With r2SCAN with spin-orbit coupling, we obtain for SnAuRb₂ (P4̄m2) an overall share of the conduction edge's spins on one axis in r2SCAN of 50 % and a valley splitting of the valence edge in r2SCAN of 0.000 meV.